Simulation summary

r2SCAN gives grain-boundary Sb in bcc Mo, S3 (111)[1$\bar{1}$0] symmetric tilt boundary (one solute atom per 0.69 nm²) (remark: this method missed its lab check) an energy change on moving the solute from a substitutional site in bulk Mo to the most stable segregation site of -1.19 eV.